Calculated properties

r2SCAN meta-GGA predicts that YRhPdGe<sub>2</sub> [P4/nmm, no. 129] has a Fermi-level density of states of 0.36 per eV per atom. r2SCAN meta-GGA gives MoP<sub>2</sub> [C2/m, no. 12] a Fermi-level density of states of 0.22 per eV per atom. r2SCAN meta-GGA gives Ti<sub>4</sub>C<sub>2</sub>SeS [P-6m2, no. 187] a Fermi-level density of states of 0.25 per eV per atom. r2SCAN meta-GGA gives HfZrFe [C2/m, no. 12] a Fermi-level density of states of 0.73 per eV per atom.